First-principles data

| Formula | Space group | Case | Functional | Remark | Highest zone-center phonon [cm⁻¹] |
|---|---|---|---|---|---|
| tetragonal molybdenum digermanide | - | +0.8% uniaxial strain along [001] | DFT-r2SCAN | without LO-TO splitting | 260 |
| orthorhombic ReW2 | Cmmm, No. 65 | - | PET-OMat-S (machine-learned potential) | without LO-TO splitting | 193 |